Computed values

DFT (LDA) gives the (110) MnTa2W surface [Fm-3m, no. 225] (8.8 Å thick film) an average DOS within approximately ±0.2 eV of the Fermi level of 0.936 states/eV per atom, an electron spin polarization in an energy window around EF of -1.84 % and a largest atomic spin magnetic moment of 1.495 Bohr magnetons. DFT-PBEsol gives the (100) AgW surface [Cmme, no. 67] (4.7 Å thick film) an average DOS within approximately ±0.2 eV of the Fermi level of 0.644 states/eV per atom.